| crystal | space group | case | functional | remark | result |
|---|---|---|---|---|---|
| gaseous ZnCl(NSi2H6)⁺ | - | doublet, cation of: chloro(disilylamido)zinc | ωB97X-D3(BJ) | - | zero-point energy 1.551 eV |
| InGaZnO$_{4}$ (amorphous, low density, 4.75 g/cm³) | - | O atom (bonded to 1 Ga and 2 Zn; 3.28 Å from the defect) at an O vacancy holding one H (charge -1; as H on metal; the missing O was bonded to 2 In and 1 Ga; nearest metals Ga at 1.8 Å, In at 2.2 Å, Zn at 2.7 Å, Ga at 3.0 Å and In at 3.2 Å) | LAK on r2SCAN geometries | such values missed their lab check; a learned potential made the glass; it may ionize in a larger cell; metals trap two of the electrons, and in HSE06 such forms are almost never as stable as charge +1; the sign means little, as η is near 1 | quadrupole coupling C_Q of ¹⁷O -4.30 MHz |
| CH$_{3}$-Si(111) (every atop Si site bearing one CH$_{3}$) | - | etch step (*Si)3Si(CH3) + H2O(g) + H2O(g) → (*Si)2Si(CH3)(OH) + *SiH + H2O(g) (H2O breaking the Si-Si back bond, with a second H2O as the proton's relay), in-plane cell area of 1.15 nm² | RPBE//r2SCAN+rVV10 | not checked against measurements | co-adsorption energy of both molecules before reaction (negative if bound) -0.09 eV; reaction energy (from the separated reactants to the separated products) 1.59 eV; reaction energy (from the separated reactants to the adsorbed products, before desorption) 1.54 eV; desorption energy of the gaseous product 0.05 eV |
| clean (110) surface of molybdenum | - | O atom (bonded to H and C, and to Mo of the surface) of intact adsorbed acetic acid, adsorbed at a surface density of 0.89 × 10¹⁴ per cm² | r2SCAN ΔSCF on r2SCAN+rVV10 geometries | - | core-level O 1s binding energy (from the Fermi level, calibrated to one measured line) 533.53 eV |
| rock salt AlN with Ca on 12.5% of the cation sites and Ge on 12.5% of the cation sites | - | stress-free, one quasi-random Al36Ca6Ge6N48 cell | HSE06 on r2SCAN+rVV10 geometries | not checked against measurements | highest filled level relative to the wurtzite phase's (aligned at the anions) 0.39 eV; lowest empty level relative to the wurtzite phase's (aligned at the anions) 0.08 eV |
| aqueous [Cu(CH3S)(H2O)4]⁺ | - | square pyramidal, doublet, ligand bound by 1 thiol S; ligand, in any protonation state: methanethiolate | ωB97M-V/SMD//B3LYP-D4 with no outer waters | - | intrinsic atomic orbital charge on Cu 1.25 e; intrinsic atomic orbital charge on the methanethiolate ligand -0.54 e; mean intrinsic atomic orbital charge per water ligand 0.07 e; intrinsic atomic orbital charge on the most positive H 0.437 e; spin population on Cu 0.62 |
| cyclo[CH2CH2CH2CH2CH2CH] adsorbed on Mo/Si-terminated tetragonal MoSi2(110) | - | - | rev-vdW-DF2 | this method missed its lab check | formation energy (against CH4(g) and H2(g)) 3.78 eV |
| clean amorphous HfO$_{2}$ with adsorbed HfCl$_{4}$ | - | adsorbed as the whole molecule, 0.84 per square nanometre | r2SCAN+rVV10 | partly dissociated, with a bond stretched by over 18%; one small patch, and a learned potential made the glass; at best metastable, as a reacted form is lower in r2SCAN+rVV10 | deformation energy of the surface 2.04 eV; deformation energy of the adsorbate 2.92 eV; interaction energy of the deformed adsorbate and surface -8.67 eV; nonlocal dispersion term of the adsorption energy -0.62 eV; zero-point energy change on adsorption 0.02 eV; highest harmonic wavenumber of the adsorbate 368 cm-1 |
| Hf$_{0.5}$Zr$_{0.5}$O$_{2}$ (Pca2₁) doped with C at 3.12% of the cation sublattice | - | cell relaxed to zero stress, single Zr$_{16}$Hf$_{15}$CO$_{64}$ SQS, all units switched together through Pbcm, oxygen penetrating the cation planes | DFT (LDA) | not checked against measurements | energy of the reversed state relative to the start, with the dopants left in place -0.1 meV per formula unit; spontaneous polarization (half the charge switched along c) 69.4 μC/cm² |
| isolated As⁰–Cd⁰ atom pair | - | lowest electronic state identified | scalar-relativistic r2SCAN | - | energy of the next electron configuration found above the lowest (0.35 Å apart) 0.89 eV; energy of the next electron configuration found above the lowest (0.45 Å apart) 0.18 eV; energy of the next electron configuration found above the lowest (1 Å apart) 0.60 eV; energy of the next electron configuration found above the lowest (1.1 Å apart) 0.08 eV; energy of the next electron configuration found above the lowest (1.2 Å apart) 0.56 eV; energy of the next electron configuration found above the lowest (1.3 Å apart) 0.93 eV |
| amorphous MoO$_{3}$ surface bearing 4.1 OH groups per square nanometer, a model of the native oxide on Mo metal | - | MoOCl4 adsorbed, supercell area of 1.46 nm² | ωB97M-V//r2SCAN+rVV10 | not checked against measurements; one patch of a glass that a learned potential made | molecular adsorption energy (negative if bound) -0.88 eV |
| V_O in amorphous In-Ga-O (In:Ga = 1:5 at. ratio) | - | - | DFT-HSE06 | a learned potential made the glass; not checked against measurements; the RPA puts such levels lower in energy | standard deviation over samples of the transition level (+2/0, between each charge's most stable site) 0.12 eV |
| gas-phase reaction MoCl5 + Si(OH)(OSiH3)3 → Mo(OH)Cl4 + SiCl(OSiH3)3 | - | second reactant: a molecular model of a lone silanol; surface modeled: silica | transition-state theory with Eckart tunneling on r2SCAN-D4//ωB97X-D3(BJ) | not checked against measurements | log10 of the rate constant in cm³ molecule⁻¹ s⁻¹ (100 °C, high-pressure limit) -24.2; log10 of the rate constant in cm³ molecule⁻¹ s⁻¹ (200 °C, high-pressure limit) -22.9; log10 of the rate constant in cm³ molecule⁻¹ s⁻¹ (300 °C, high-pressure limit) -21.9; log10 of the rate constant in cm³ molecule⁻¹ s⁻¹ (400 °C, high-pressure limit) -21.3 |
| TaSi2 | P6222 | jump of one host Si atom into a neighboring Si vacancy, 2.55 Å jump with fractional vector 0.32, 0.16, 0.33 | DFT-PBEsol | not checked against measurements | energy barrier 0.88 eV |
| Ru(0001) with 4.0 F/nm² on the terrace | - | etch step *RuO2 + *F → RuO2F(g) (the Ru is an adatom, and takes F from the terrace), cell area 1.01 nm² | r2SCAN+rVV10 | not checked against measurements; a lower path may exist; a structure isn't fully relaxed; the products lie above the transition state; the saddle covers only part of the step | activation barrier (from the start of the path) 0.29 eV |
| wet-etch step in which aqueous F⁻ breaks the Sc-O bond of the Sc$_{2}$O$_{3}$ cluster model Sc(OH)$_{2}$(H$_{2}$O)-OSc(OH)$_{2}$(H$_{2}$O) | - | 3 additional explicit waters, etchant concentration 1 mol/L, via initial coordination of the entering group to the metal | r2SCAN-D4/SMD//B3LYP-D4 | this method missed its lab check; the metal has fewer neighbors than in many solids, so may react far more easily than its film; the metal may hold too few waters; ωB97M-V's barriers on metals are below measured ones; forms with a further bridge, which can be much lower, were left out | Gibbs energy barrier at 25 °C (largest rise from the reactants or any minimum reached first) 39.5 kJ/mol; log10 of the Eyring rate per bond in s⁻¹ (25 °C, 1 mol/L of etchant) 5.9 |